Calculated properties

Q: What does rev-vdW-DF2 give for the band of the antisymmetric Ru-C stretch of CH bonded to two C and Ru (mixed with the skeletal bend at CH bonded to two C and Ru; one mode per cell) at the reacting site before the step O-Ru(C5H5)* + H2O → O-Ru(OH)* + CpH (earlier: RuCp2 binds at O-H and loses Cp as CpH) on α-cristobalite SiO2(101) with 4.9 single silanols per nm² (1.6 nm² cell) (remark: not checked against measurements)?
A: The surface-normal component of the infrared intensity per cell is 1.4 km/mol.